Computed values

At the r2SCAN meta-GGA level, the (010) facet of Cu₆Zn₃Sn₃Se₄S₈ in No. 8 shows a surface energy γ of 0.49 J/m². At the r2SCAN meta-GGA level, Lu₁₁Y₁₂PdO₂₄(O₂)₁₂ in No. 8 shows a heat of formation of -3.07 eV per atom. At the r2SCAN meta-GGA level, the (001) surface of La3Rh7As4 in C2/m shows a surface energy γ of 1.13 J/m². According to r²SCAN+rVV10, the (213) surface of AgCuZnSnS4 in I-4 (remark: may be polar) has a surface energy γ of 0.68 J/m². At the r2SCAN meta-GGA level, LiCo₂Ga in No. 139 shows a V/N of 11.7 Å³/atom. According to HSE06 hybrid DFT, Ba₄Bi₂O in No. 107 has a V/N of 37.7 Å³/atom. According to r²SCAN+rVV10, Ho₅BiTe₅ in No. 12 (remark: 4f moments left out) has a magnetic moment per atom of 0.00 μB per atom. According to r2SCAN meta-GGA, the (100) facet of tetragonal GeO₂ has a surface energy γ of 1.19 J/m².